DFT results

## an As vacancy near the interface of Al2O3 on cation-terminated In0.5Ga0.5As(001), 4.8 Å into the In0.5Ga0.5As from interface 2, the lower cation-terminated (001) face of In0.5Ga0.5As against Al2O3, at a site bonded to 2 Ga + 2 In
HSE results
remark: one site in one model; one charge is only metastable; the defect moves or rebonds away from this site; includes a wider rearrangement of the stack; not converged with the cell's size; this method missed its lab check
transition level above valence band of In0.5Ga0.5As (-2/-3): 1.02 eV
transition level below conduction band of In0.5Ga0.5As (-2/-3): -0.50 eV
transition level above valence band of amorphous Al2O3 (-2/-3): 2.92 eV
transition level below conduction band of amorphous Al2O3 (-2/-3): 2.52 eV